At the RPBE on r2SCAN geometries level, a substitutional germanium impurity at the silicon site in hexagonal Ti3SiC2 (titanium silicocarbide) (P6_3/mmc) (remark: not checked against measurements) shows a Ge impurity formation energy, referenced to bulk Ge and bulk Si of -0.07 eV.